Calculated properties

## GaP (F-43m), coherent twin boundary on (111), a rotation twin, under 2% compressive biaxial strain in the plane
r2SCAN meta-GGA results
remark: not checked against measurements
fault energy per unit area: 12.4 mJ/m²